Calculated properties

crystal  space group  system  method  remark  result
3R-MoS2  -  P on the Mo site  HSE06  this method missed its lab check  transition level above valence band (0/-1) 0.21 eV; transition level below conduction band (0/-1) 1.13 eV
N_W point defect in suspended monolayer WSi2N4  -  -  r2SCAN+rVV10 + SOC  such values missed their lab check  transition level above valence band (-1/-2) 2.28 eV; transition level below conduction band (-1/-2) -0.05 eV; transition level relative to the vacuum level (-1/-2) -2.93 eV
antimony substituting for tin in a free-standing black-phosphorus-like puckered SnS monolayer  -  -  r2SCAN+rVV10 + SOC  such values missed their lab check  transition level above valence band (+1/-1) 1.25 eV; transition level below conduction band (+1/-1) 0.54 eV; transition level relative to the vacuum level (+1/-1) -3.71 eV
monoclinic HfO2  -  Os on the Hf site, spin-polarized, total moment 2 μB at charge state +2 and 3 μB at charge state +1  HSE06  -  transition level above valence band (+2/+1) 1.35 eV; transition level below conduction band (+2/+1) 4.37 eV
cubic InAs  F-43m  Re on the In site  r2SCAN+rVV10 with HSE06 band edges  spin-orbit coupling matters here, and is left out; less sure for a partly filled d or f shell; this method missed its lab check  transition level above valence band (+1/0) 0.40 eV; transition level below conduction band (+1/0) 0.03 eV
α-quartz SiO2  P3_221  pair made of an O vacancy and an O vacancy, global-minimum configuration found for each charge state  r2SCAN  its two charges lie on unlike sites or axes; not checked against measurements  transition level above valence band (0/-1) 6.35 eV; pressure coefficient of the transition level's height above the valence band (0/-1) 57 meV/GPa; pressure coefficient of the transition level's depth below the conduction band (0/-1) 36 meV/GPa
substrate-free 1L 2H-WSe2 containing an intralayer Ni interstitial  -  -  rev-vdW-DF2  the same atoms are lower as another defect; such values missed their lab check  transition level above valence band (0/-1) 1.72 eV; transition level below conduction band (0/-1) -0.12 eV; transition level relative to the vacuum level (0/-1) -3.60 eV
zincblende GaP  -  pair made of a P vacancy and an interstitial H atom, global-minimum configuration found for each charge state  DD-r2SCAN  not checked against measurements  transition level above valence band (0/-1) 1.61 eV; pressure coefficient of the transition level's height above the valence band (0/-1) 8 meV/GPa; pressure coefficient of the transition level's depth below the conduction band (0/-1) -26 meV/GPa
ferroelectric LiNbO3  -  interstitial Cu atom  DD-RSH-CAM  a lower state may be missing; less sure for a partly filled d or f shell; an unsure finite-size correction; the carriers may be the host's own; a charge may not be stable; the guest may have taken a host atom's site; this method missed its lab check  transition level above valence band (+5/+4) 0.33 eV; transition level below conduction band (+5/+4) 5.97 eV
sinoite (Si2N2O)  -  N vacancy, global-minimum configuration found for each charge state  DD-r2SCAN  the same atoms are lower as another defect; not checked against measurements  transition level above valence band (+1/0) 3.87 eV; pressure coefficient of the transition level's height above the valence band (+1/0) 27 meV/GPa; pressure coefficient of the transition level's depth below the conduction band (+1/0) 36 meV/GPa
bixbyite In2O3  Ia-3  S on O's site, net spin 1 μB at charge +1 and 0 μB at charge 0  DD-r2SCAN  one charge is never the lowest (negative U)  transition level above valence band (+1/0) 1.44 eV; transition level below conduction band (+1/0) 2.08 eV
normal spinel MgAl2O4  -  Fe on the Mg site  r2SCAN with HSE06 band edges  less sure for a partly filled d or f shell; the host's gap may be too narrow; this method missed its lab check  transition level above valence band (+1/0) 3.78 eV; transition level below conduction band (+1/0) 3.40 eV; transition level above valence band (0/-1) 6.72 eV; transition level below conduction band (0/-1) 0.46 eV
hexagonal BN  -  interstitial Cl atom  r2SCAN+rVV10 with HSE06 band edges  a lower state may be missing; the host's gap may be too narrow  transition level above valence band (+1/0) 1.17 eV; transition level below conduction band (+1/0) 4.34 eV; transition level above valence band (0/-1) 1.93 eV; transition level below conduction band (0/-1) 3.58 eV
CuAu-ordered GaAlAs2  P-4m2  interstitial W, an ordered alloy  r2SCAN with HSE06 band edges  a lower state may be missing; spin-orbit coupling matters here, and is left out; less sure for a partly filled d or f shell; a charge may not be stable; an unsure finite-size correction  transition level above valence band (+3/+2) 0.01 eV; transition level below conduction band (+3/+2) 1.84 eV
3C-SiC  F-43m  Ga on C's site  HSE06  a charge may not be stable; not checked against measurements  transition level above valence band (+3/+2) 0.01 eV; transition level below conduction band (+3/+2) 2.22 eV
ferroelectric orthorhombic ZrO2  -  interstitial Ar atom  DD-RSH-CAM  the carriers may be the host's own; a lower state may be missing; a charge may not be stable; this method missed its lab check  transition level above valence band (0/-1) 5.37 eV; transition level below conduction band (0/-1) 1.09 eV; transition level above valence band (-1/-2) 5.52 eV; transition level below conduction band (-1/-2) 0.95 eV